Simulation summary

Within r²SCAN on HSE06 geometries, a complex of a Sc atom occupying a Hf lattice site and a Ta atom occupying a Hf lattice site in monoclinic HfO2 (charge -1, spin 1/2, about C1 symmetry, nucleus: O with 1 Ta at 2.02 Å and 2 Hf at 2.07 to 2.12 Å, 2.02 Å from the atom with the most spin) (remark: in a test radical the isotropic part was over 25% off the all-electron value) is found to have a Fermi contact hyperfine coupling a_iso of ¹⁷O of 0.05 MHz and an electron–nuclear dipolar coupling constant T for ¹⁷O (A∥ = A_iso + 2T) of -3.00 MHz.
A complex of a Sc atom occupying a Zr lattice site and H in an interstitial position in monoclinic ZrO2 (space group P2_1/c) (charge -1, spin 1/2, about C1 symmetry, nucleus: O with 4 Zr at 2.16 to 2.28 Å, 3.98 Å from the atom with the most spin) was studied in DD-PBE0 on HSE06 geometries (remark: this charge is never the stable one), where its Fermi contact hyperfine coupling a_iso of ¹⁷O equals -0.80 MHz, its electron–nuclear dipolar coupling constant T for ¹⁷O (A∥ = A_iso + 2T) equals -2.78 MHz and its spin-up minus spin-down electron count in the atom's Voronoi cell equals 0.023 electrons.
Rh on Al's site in α-Al2O3 (space group R-3c) (charge -3, spin 1/2, about C1 symmetry, nucleus: O with 3 Al at 1.81 to 1.83 Å and 1 Rh at 2.05 Å, 2.05 Å from the atom with the most spin) was studied in PBEsol on HSE06 geometries (remark: this charge is never the stable one), where its Fermi contact hyperfine coupling a_iso of ¹⁷O equals -2.82 MHz, its electron–nuclear dipolar coupling constant T for ¹⁷O (A∥ = A_iso + 2T) equals -6.23 MHz, its ¹⁷O quadrupolar coupling constant CQ equals -1.15 MHz and its spin-up minus spin-down electron count in the atom's Voronoi cell equals 0.043 electrons.